Calculated properties

orthorhombic gallium orthovanadate (GaVO4) [No. 65], at 10 GPa / PBE / effective mass of electrons 0.74 mₑ
monoclinic ordered Ge0.5Si0.5O2 [No. 14], +0.75% uniaxial strain along [001] / PBEsol / effective mass of electrons 0.35 mₑ
orthorhombic Nb3N5 [No. 63], +1.2% uniaxial strain along [100] / PBE / effective mass of electrons 0.39 mₑ
orthorhombic ordered MoSe1.5Te0.5 [No. 44], -3% biaxial strain in the (010) plane / rev-vdW-DF2 (remark: doubtful) / effective mass of electrons 0.47 mₑ